Calculated properties

Calculations on GaNa2KO3 (Pnma) with DFT-r2SCAN yield a K-projected ⟨ω_ph⟩ of 134 cm^-1, a Na-projected ⟨ω_ph⟩ of 203 cm^-1, a Ga-projected ⟨ω_ph⟩ of 252 cm^-1 and an O-projected ⟨ω_ph⟩ of 373 cm^-1.